First-principles data

Compound; Space group; System; Functional; Computed band gap [eV]; experiment
tetragonal ordered GaAs0.4Sb0.6; I-4m2, No. 119; uniaxially strained by +0.8% along [110]; vdW-DF-cx; 0.00; -
Rb2SrCaAsP; Pm; -; r2SCAN+D3(BJ); 1.62; -
In3AlAs2Sb2; P-4m2; -; HSE; 0.56; -
orthorhombic ordered Sn0.3Ge0.4Si0.3; Imm2, No. 44; +1.5% biaxial strain parallel to (001), zero out-of-plane strain; HSE; 0.56; -
cubic RhFe4Cr; F-43m, No. 216; +0.75% (001) biaxial strain; r²SCAN; 0.00; -
CClF3; Cmc21; at 4 GPa; PBE0; 9.58; -
cubic PtYb; Pm-3m, No. 221; +2.4% (111) biaxial strain; WC; 0.00; -
Bi3Se4; R-3m; at 0.5 GPa; MS-B86bl; 0.00; -
monoclinic RuZr4Si4; C2/m, No. 12; applied [010]–[001] shear of +1.2%; TM; 0.00; -
monoclinic Al6GaNAs6; Cm, No. 8; -; HSE; 1.04; -
monoclinic Ga2AlTi6N3; C2/m, No. 12; -; HISS+SOC; 0.00; -
alpha-cristobalite SiO2; P4_12_12, No. 92; -; DD-RSH-CAM; 10.84; SiO2 (hexagonal, P3121): band gap = 8.9 eV (direct)
monoclinic Pt5Mn3; P2/m, No. 10; +0.5% (001) biaxial strain; HSE; 0.00; -
monoclinic ordered Sb2SSe1.5Te0.5; Pm, No. 6; -; HSE06+D3(BJ); 0.53; -
γ-Ge3N4; Fd-3m; -2.4% biaxial strain in the (110) plane, other dimensions held; HSE; 3.42; -
monoclinic Zn2Hg4CdBeTe8; Cm, No. 8; P = 4 GPa; r2SCAN0; 1.81; -
tetragonal CdPb2STe2; I4/mmm, No. 139; -; r²SCAN; 0.30; -
CsCdCoH6; P312; at 3 GPa; DD-RSH-CAM; 4.62; -
CoAsS; P21/c; -; HSE; 0.82; CoAsS (cobaltite, Pca21): band gap = 0.5 eV
tetragonal ordered CeCoSn0.5Ge0.5H; P4mm, No. 99; -; SCAN+rVV10; 0.00; -
monoclinic Al4Cu2WNb; C2, No. 5; -; HSE12s; 0.00; -
monoclinic Pb4Pt4PdNi3; Cm, No. 8; -; LDA; 0.00; -
orthorhombic SnCdCu2Se4; Pmm2, No. 25; -; r²SCAN; 0.00; SnCdCu2Se4 (tetragonal, I-42m): band gap = 0.89 eV
monoclinic Ga4In2Te3S3; Cm, No. 8; -; rev-vdW-DF2; 0.92; -